potassium palladium telluride K₂PdTe₂ (Immm) by hybrid DFT (HSE06) → magnetic moment per atom 0.00 μ_B/atom
Na2FeON (I212121) by DFT (r2SCAN) → magnetic moment per atom 0.00 μ_B/atom
strontium ruthenium zinc phosphide SrRuZnP₂ (P4/nmm) by DFT (r2SCAN) → magnetic moment per atom 0.00 μ_B/atom
trilithium phosphide (Fm-3m) by DFT (r2SCAN) → magnetic moment per atom 0.00 μ_B/atom
ZrSr₃As₂S₂ (R-3m) by hybrid DFT (HSE06) → magnetic moment per atom 0.00 μ_B/atom
PdRuF7 (Cccm) by r2SCAN+rVV10 → magnetic moment per atom 0.00 μ_B/atom
iron palladium fluoride Fe₃PdF₁₂ (C2/c) by r2SCAN+U → magnetic moment per atom 0.00 μ_B/atom
beryllium vanadium nitride BeVN₂ (P6₃mc) by DFT (r2SCAN) (remark: the magnetic order is undecided) → magnetic moment per atom 0.23 μ_B/atom
α-CrSr₂O₄ by r2SCAN+rVV10 → magnetic moment per atom 0.00 μ_B/atom
Sc-Ti-In compound Sc₆TiIn (P-6m2) by DFT-PBE → magnetic moment per atom 0.23 μ_B/atom
lanthanum cobalt molybdenum oxide La₂CoMoO₆ (P2₁/c) by r2SCAN+U → magnetic moment per atom 0.00 μ_B/atom
AcKPoTe (P-6m2) by r2SCAN+rVV10 → magnetic moment per atom 0.00 μ_B/atom
RuV(BO3)2 (R-3) by r2SCAN+U → magnetic moment per atom 0.10 μ_B/atom
lutetium iridium boride Lu₃Ir₇B₂ (I4/mmm) by DFT (r2SCAN) → magnetic moment per atom 0.00 μ_B/atom
V3Ru3Ir2 (Cmmm) by DFT (r2SCAN) → magnetic moment per atom 0.00 μ_B/atom
K₂SnC₂O₆ (R-3m) by r2SCANh → magnetic moment per atom 0.00 μ_B/atom